Formula, Space group, Case, Theory, Remark, Result, experiment
tetragonal KCoMnAs2, "I-4m2, tetragonal", -, PET-OMat-S (machine-learned potential), -, volume 21 Å³ per atom, -
hexagonal K5TeCl3, "P-62m, hexagonal", -, DFT (LDA), -, volume 42 Å³ per atom, -
ZrTiGe2, Pmn21, on the lattice of ZrTiSi2, vdW-DF-C09, -, density of states within about 0.2 eV of the Fermi level 0.258 states/eV per atom, -
Zr2WMoN4, Cm, +0.5% biaxial strain in the (001) plane, DFT (r2SCAN), -, "density of states within about 0.2 eV of the Fermi level 0.284 states/eV per atom; energy relative to the unstrained cell 0.959 meV/atom; mean in-plane stress, positive in tension 3.123 GPa", -
InGaScAlO6, R3, "+1% uniaxial strain along [0001], other dimensions held", DFT (LDA), -, theoretical band gap 2.9 eV, -
orthorhombic TiWO5, "Amm2, orthorhombic", -, DFT (PBE), doubtful, density of states within about 0.2 eV of the Fermi level 0.081 states/eV per atom, -
hexagonal ordered W0.5Mo0.5O2, "P-6m2, hexagonal", -, PBE+D3(BJ), -, volume 12 Å³ per atom, -
monoclinic Ga5AlP3As3, "Cm, monoclinic", "ε_[100] = -1%, uniaxial", DFT (PBEsol), -, lattice constant a 16.91 Å; lattice constant b 3.942 Å; lattice constant c 7.884 Å; density 4.502 g/cm³; mean distance to the nearest neighbour 2.378 Å; shortest distance from Ga to its first shell of neighbours 2.353 Å, -
cubic NaCl, "Fm-3m, cubic", in the NaBr lattice, GW (G₀W₀@PBE), -, theoretical band gap 7.5 eV, "unstrained NaCl (cubic, Fm-3m): band gap 8.8 eV"
trigonal Te2SeO9, "P-3m1, trigonal", at 12 gigapascals, DFT (PBE), -, lattice constant a 5.212 Å; lattice constant c 6.382 Å; density 5.289 g/cm³; mean distance to the nearest neighbour 1.813 Å; shortest distance from Se to its first shell of neighbours 1.773 Å; longest distance from Se to its first shell of neighbours 1.773 Å, -
orthorhombic TiNbSi4, "Amm2, orthorhombic", "ε_[001] = -1.5%, uniaxial", DFT (PBEsol), -, longest distance from Ti to its first shell of neighbours 2.748 Å; mean transverse strain 0.313 %, -
cubic LaZn, "Pm-3m, cubic", -, MACE-MPA-0 (machine-learned potential), -, shear modulus (Hill average) 21.91 GPa; Young's modulus (Hill average) 56.32 GPa; elastic constant C11 61.24 GPa; elastic constant C12 35.02 GPa; elastic constant C44 30.90 GPa; Poisson's ratio (Hill average) 0.285, -
ScHf2Nb, Pmm2, -, DFT (r2SCAN), -, density of states within about 0.2 eV of the Fermi level 0.795 states/eV per atom; mean Fermi velocity 3.282 10⁵ m/s, -
trigonal ordered MoSe0.5Te1.5, "P3m1, trigonal", -, HSE06@PBE, -, theoretical band gap 0.9 eV, -
h-BN, -, -, PET-OMAD-S (machine-learned potential), doubtful: it includes the strain energy of another functional's geometry, formation energy -1.4 eV per atom, "formation enthalpy -252.5 kJ/mol (hexagonal, 298 K)"
AgLiTa2O6, Cmmm, at 6 GPa, GW (G₀W₀@PBE), -, theoretical smallest direct gap 2.795 eV, -
tetragonal LiHF2, "P4/mmm, tetragonal", -, DFT (PBE), -, formation energy -0.6 eV per atom, LiHF2 (R-3m): formation enthalpy -945.3 kJ/mol (298 K)
orthorhombic WNbMo2, "Imm2, orthorhombic", -, PET-OMat-S (machine-learned potential), -, bulk modulus 243 GPa, -
orthorhombic ZnSiO3, "Imm2, orthorhombic", biaxially strained by +2.4% in the (100) plane, DFT (PBEsol), -, longest distance from O to its first shell of neighbours 2.041 Å; strain normal to the (100) plane -1.048 %, -
monoclinic Hg4SiS6, "Cc, monoclinic", -, DFT (PBEsol), -, formation energy -0.4 eV per atom, -
cubic perovskite BaFeO3, -, -, DFT (r2SCAN), -, density of states within about 0.2 eV of the Fermi level 0.131 states/eV per atom; spin polarisation near the Fermi level 70.95 %; shear modulus (Hill average) 96.74 GPa; Young's modulus (Hill average) 241.6 GPa; elastic constant C11 252.2 GPa; elastic constant C12 114.0 GPa, -
B2 AuMg, Pm-3m, "+3.6% uniaxial strain along [001], other dimensions held", revPBE+D3(BJ), -, theoretical band gap 0.0 eV, -
trigonal Cu2InAlO4, "P-3m1, trigonal", biaxially strained by -0.8% in the (0001) plane, DFT (r2SCAN), -, theoretical smallest direct gap 1.791 eV, -
tetragonal ordered Zr0.75Hf0.25O2, "P-4m2, tetragonal", biaxially strained by +1.5% in the (001) plane, DFT (PBE), -, "energy relative to the unstrained cell 8.529 meV/atom; mean in-plane stress, positive in tension 7.820 GPa", -